1. pristine p(2×2)-reconstructed Si(100) with buckled dimers, C atom (bonded to H and 2 C, and to Si of the surface; one of 2 alike) of intact adsorbed thiophene, adsorption density 0.85 nm⁻²: HSE06 ΔSCF on r²SCAN+rVV10 geometries (remark: its lab check passed, but had no case like this) core-level C 1s binding energy (from the vacuum level of the adsorbate-free surface, calibrated to one measured line) 289.25 eV